Computed values

formula	symmetry	system	functional	maximum host-atom displacement [Å]
CrPd5P	P4/mmm	neutral Cr interstitial, 28-atom cell	DFT (PBEsol)	0.099